Calculated properties

| Crystal | Functional | Remark | Log10 of the apparent Sieverts' constant in mol/(m³ Pa^½) |
|---|---|---|---|
| hydrogen in iridium with 100 ppm of palladium at −0.6 GPa and 480°C | PBE with harmonic solubility and trapping | positive pressure is hydrostatic tension | -6.51 |
| H in W with 8 ppm vacancies at 475 °C | PBE with harmonic solubility and trapping | - | -2.96 |